Simulation summary

Within GGA-PBEsol, W2CoRh [P1] is found to have a calculated band gap Eg of 0.00 eV. La5As4Sb [I4/mmm] was studied in HSE, where its calculated band gap Eg equals 0.00 eV. NbCo4Pt [F-43m] (-1.5% (001) biaxial strain) was studied in HSE, where its calculated band gap Eg equals 0.00 eV. Ag2SiSe3 [Cc] (3 GPa) was studied in TASK, where its calculated band gap Eg equals 2.24 eV. Within HSE, Ba2Ag4Sn2SeS5Te2 [P1] is found to have a calculated band gap Eg of 1.29 eV. Within r²SCAN, RbZnAuTe2 [Cmme] (-2.4% (010) biaxial strain) is found to have a calculated band gap Eg of 1.72 eV. Cd2SiO4 [I4/mmm] was studied in r²SCAN, where its calculated band gap Eg equals 1.19 eV. Al2TaC2 [C2/m] (Immm site ordering) was studied in HSE, where its calculated band gap Eg equals 0.00 eV. Within HSE, TaPtNi2 [P4/mmm] is found to have a calculated band gap Eg of 0.00 eV. Within MN15, LiS [P63/mmc] (+4.5% biaxial strain in (0001), no Poisson relaxation) is found to have a calculated band gap Eg of 4.59 eV. Within GGA-PBEsol, Sr2FeO4 [I4/mmm] (spin spiral, turn angle 90°) is found to have a calculated band gap Eg of 0.00 eV. Within DFT-LDA, Co2PdGeSi2 [P4/mmm] is found to have a calculated band gap Eg of 0.00 eV. Within HISS+SOC, C16H12N2O8PtS4 [P-1] is found to have a calculated band gap Eg of 2.27 eV. ZrTaC2 [P-3m1] was studied in MS1, where its calculated band gap Eg equals 0.00 eV. Within PBEsol+D3, Rb2KAg3Sb2 [R-3m] (+2% biaxial strain in (10-10), no Poisson relaxation) is found to have a calculated band gap Eg of 1.37 eV. Within HSE, MgSn2CdTe4 [P2/m] is found to have a calculated band gap Eg of 0.00 eV.